Computed values

SnAs2Te4 [R-3m]; r²SCAN+rVV10; magnetic moment 0.00 μB/atom
orthorhombic Bi₂GeO₅ [Cmc2₁]; r2SCAN; D_calc 8.09 g/cm³; energy above the convex hull of competing phases 9 meV per atom; cohesive energy per atom 4.36 eV per atom
orthorhombic ordered Ga₀.₅Al₀.₅Cl₂ [Pnna]; HSE06; calculated VBM–CBM gap 5.36 eV
trigonal GaLiSi₅As₆ [P31m]; r2SCAN; magnetic moment 0.00 μB/atom
trigonal Rh₃Mg₂Dy [P-3m1]; r2SCAN; ρ_ph(300 K) along the best-conducting direction (r2SCAN) 6.47 uOhm cm; ρ_max/ρ_min over crystal directions in r2SCAN 1.01; Ziman resistivity ρ_e-ph at T = 77 K (r²SCAN) 1.15 uOhm cm; temperature coefficient of resistivity (TCR) due to electron-phonon scattering at 300 K, calculated with r2SCAN 0.356 % per K; Drude mean free time of electrons at 300 K from the r2SCAN functional 27.5 fs; plasma energy ħω_p (r2SCAN) 5.23 eV
tetragonal ULi₃F₆ [P4/nmm]; r²SCAN+U; atomic volume 11.2 Å3/atom
cubic CdTe₂ [Pa-3], temperature: 600, bands: hse06, doping: 19; Boltzmann transport with scattering in proportion to the density of states (r²SCAN's bands fitted to HSE06's, with spin-orbit coupling); Seebeck coefficient at 600 K and an electron concentration of 10¹⁹ cm⁻³ (scattering rate proportional to the DOS) -362 uV/K; S (p = 10¹⁹ cm⁻³, T = 600 K, 1/τ ∝ DOS) 333 uV/K
K6AlAs2 [Ibam], wavelength: 555, thickness: 200; r2SCAN; plasma energy (minimum over polarisation directions) 0.93 eV; second-largest principal plasma energy ħω_p as a fraction of the largest 0.37; power reflection coefficient at 555 nm 18 %; −Re(ε)/Im(ε) at a wavelength of 555 nm 0.00; L* 49; colour coordinate a* 4